## orthorhombic PdTe5 (Cmmm, No. 65), at 1.5 GPa
rVV10 results
remark: doubtful
density of states within about 0.2 eV of the Fermi energy: 0.415 states/eV per atom

## tetragonal Cu5InTe (P4/mmm, No. 123), on the lattice of Ni5InTe
OFR2 results
density of states within about 0.2 eV of the Fermi energy: 0.263 states/eV per atom

## tetragonal SbSc2Se (P4/mmm, No. 123)
LDA results
density of states within about 0.2 eV of the Fermi energy: 0.446 states/eV per atom
mean carrier speed at the Fermi energy: 5.537 10⁵ m/s

## tetragonal Al5CoLa (P4/mmm, No. 123), at 3 GPa
AM05 results
density of states within about 0.2 eV of the Fermi energy: 0.270 states/eV per atom

## Ti2S3Te (P3m1)
MGGAC results
density of states within about 0.2 eV of the Fermi energy: 0.312 states/eV per atom

## hexagonal PtRhZr (P63/mmc, No. 194), on the lattice of TiRhPt
vdW-DF-cx results
density of states within about 0.2 eV of the Fermi energy: 0.529 states/eV per atom

## tetragonal InRh3 (I4/mmm, No. 139), on the lattice of Pd3In
r²SCAN+rVV10 results
density of states within about 0.2 eV of the Fermi energy: 1.024 states/eV per atom
mean carrier speed at the Fermi energy: 1.808 10⁵ m/s

## tetragonal Al3GeMn4 (P4/mmm, No. 123)
AM05 results
density of states within about 0.2 eV of the Fermi energy: 0.915 states/eV per atom
degree of spin polarisation around EF: -76.39 %
max. atomic spin moment ms: 1.854 μB